Computed values

Crystal & Case & Method & Remark & Result \\
\hline
GeS$_{2}$ glass & reaction S-S + CH3OH → S-OCH3 + H-S of one molecule with one S-S bond, at one 2.06 Å bond picked for a low product, with the attacked S bonded to 1 S and 1 Ge, and the leaving S to 1 S and 1 Ge at an angle of 95° to the bond & r2SCAN+rVV10 & a learned potential made the glass & zero-point energy correction to the pre-reaction complex energy (relative to the free gas and the empty glass) 0.05 eV; zero-point energy correction to the reaction energy (relative to the free gas and the empty glass) -0.03 eV \\
Zn$_{2}$SiO$_{4}$ glass & reaction Si-O + CH3OH → Si-OCH3 + H-O of one molecule with one Si-O bond, at one 1.58 Å bond picked for a low transition state, with the attacked Si bonded to 4 O, and the leaving O to 1 Si and 1 Zn at an angle of 136° to the bond & r2SCAN+rVV10 & a learned potential made the glass; other bonds change too; counted from a lower form of the glass & zero-point energy correction to the pre-reaction complex energy (relative to the free gas and the empty glass) 0.11 eV \\
HfSiO$_{4}$ glass & reaction Si-O + HBr → Si-Br + H-O of one molecule with one Si-O bond, at one 1.61 Å bond picked for a low transition state, with the attacked Si bonded to 4 O, and the leaving O to 1 Si and 1 Hf at an angle of 109° to the bond & r2SCAN+rVV10 & a learned potential made the glass; other bonds change too; the molecule is no longer intact at the start & zero-point energy correction to the pre-reaction complex energy (relative to the free gas and the empty glass) 0.13 eV \\
amorphous SiOCN with 11% H (modelled as Si40O40N18C10H14) & reaction Si-O + HCl → Si-Cl + H-O of one molecule with one Si-O bond, at one 1.66 Å bond picked as typical, with the attacked Si bonded to 2 O, 1 N and 1 C, and the leaving O to 2 Si at an angle of 120° to the bond & r2SCAN+rVV10 & the glass is a bond-switching model & zero-point energy correction to the pre-reaction complex energy (relative to the free gas and the empty glass) 0.07 eV; zero-point energy correction to the reaction energy (relative to the free gas and the empty glass) 0.14 eV \\
amorphous La2Si2O7 & reaction Si-O + HF → Si-F + H-O of one molecule with one Si-O bond, at one 1.64 Å bond picked for a low product, with the attacked Si bonded to 4 O, and the leaving O to 1 Si and 2 La at angles of 96° and 108° to the bond & r2SCAN+rVV10 & a learned potential made the glass; other bonds change too & zero-point energy correction to the pre-reaction complex energy (relative to the free gas and the empty glass) 0.03 eV; zero-point energy correction to the reaction energy (relative to the free gas and the empty glass) 0.09 eV \\
Y$_{2}$Si$_{2}$O$_{7}$ glass & reaction Si-O + NH3 → Si-NH2 + H-O of one molecule with one Si-O bond, at one 1.61 Å bond picked for a low transition state, with the attacked Si bonded to 4 O, and the leaving O to 1 Si and 2 Y at angles of 88° and 141° to the bond & r2SCAN+rVV10 & a learned potential made the glass; other bonds change too & zero-point energy correction to the pre-reaction complex energy (relative to the free gas and the empty glass) 0.15 eV \\
hydrogenated amorphous SiC with 42 atomic percent hydrogen (simulated as Si$_{40}$C$_{44}$H$_{60}$) & reaction Si-H + H2S → Si-SH + H2 of one molecule with one Si-H bond, at one 1.5 Å bond picked for a low transition state, with the attacked Si bonded to 1 H and 3 C, and the leaving H to 1 Si & r2SCAN+rVV10 & the glass is a bond-switching model & zero-point energy correction to the pre-reaction complex energy (relative to the free gas and the empty glass) 0.07 eV; ZPE correction to the barrier measured from the separated reactants (free gas and empty glass) -0.02 eV; zero-point vibrational energy correction to ΔE$_{rxn}$ (from the separated molecule and glass, by-product taken out to the gas phase) -0.10 eV \\
Al$_{3}$O$_{3}$N glass & reaction Al-N + H2 → Al-H + H-N of one molecule with one Al-N bond, at one 2.04 Å bond picked for a low transition state, with the attacked Al bonded to 1 O and 3 N, and the leaving N to 4 Al at angles of 107°, 110° and 112° to the bond & r2SCAN+rVV10 & a learned potential made the glass & zero-point energy correction to the pre-reaction complex energy (relative to the free gas and the empty glass) 0.16 eV; zero-point energy correction to the reaction energy (relative to the free gas and the empty glass) 0.28 eV \\
Si$_{40}$O$_{70}$ model of amorphous SiOₓ with x = 1.75 & reaction Si-O + HCl → Si-Cl + H-O of one molecule with one Si-O bond, at one 1.64 Å bond picked for a low product, with the attacked Si bonded to 3 O and 1 Si, and the leaving O to 2 Si at an angle of 139° to the bond & r2SCAN+rVV10 & the glass is a bond-switching model & zero-point energy correction to the pre-reaction complex energy (relative to the free gas and the empty glass) 0.08 eV; zero-point energy correction to the reaction energy (relative to the free gas and the empty glass) 0.14 eV \\
Si$_{2}$N$_{2}$O glass & reaction Si-N + H2S → Si-SH + H-N of one molecule with one Si-N bond, at one 1.72 Å bond picked for a low transition state, with the attacked Si bonded to 1 O and 3 N, and the leaving N to 3 Si at angles of 87° and 122° to the bond & r2SCAN+rVV10 & a learned potential made the glass & zero-point energy correction to the pre-reaction complex energy (relative to the free gas and the empty glass) 0.12 eV \\
silicon-rich hydrogenated amorphous silicon nitride (SiN:H) with 13% H (modelled as Si52N56H16) & reaction Si-H + HCl → Si-Cl + H2 of one molecule with one Si-H bond, at one 1.48 Å bond picked as typical, with the attacked Si bonded to 1 H, 2 N and 1 Si, and the leaving H to 1 Si & r2SCAN+rVV10 & the glass is a bond-switching model & zero-point energy correction to the pre-reaction complex energy (relative to the free gas and the empty glass) 0.06 eV; zero-point vibrational energy correction to ΔE$_{rxn}$ (from the separated molecule and glass, by-product taken out to the gas phase) -0.10 eV \\
GeSe glass & reaction Ge-Se + NH3 → Ge-NH2 + H-Se of one molecule with one Ge-Se bond, at one 2.4 Å bond picked as typical, with the attacked Ge bonded to 2 Se and 2 Ge, and the leaving Se to 2 Ge at an angle of 94° to the bond & r2SCAN+rVV10 & a learned potential made the glass; other bonds change too & zero-point energy correction to the pre-reaction complex energy (relative to the free gas and the empty glass) 0.09 eV; zero-point energy correction to the reaction energy (relative to the free gas and the empty glass) -0.01 eV \\
borophosphosilicate glass with three B and two P to 14 Si (modelled as Si28B6P4O75) & reaction P=O + H2 → P(H)-OH of one molecule with one P=O bond, at one 1.45 Å bond picked as typical, with the attacked P bonded to O at 1.45, O at 1.57, O at 1.57 and O at 1.58 Å, and the double bond's O to 1 P & r2SCAN+rVV10 & the glass is a bond-switching model & zero-point energy correction to the pre-reaction complex energy (relative to the free gas and the empty glass) 0.07 eV; ZPE correction to the barrier measured from the separated reactants (free gas and empty glass) 0.10 eV; zero-point energy correction to the reaction energy (relative to the free gas and the empty glass) 0.33 eV \\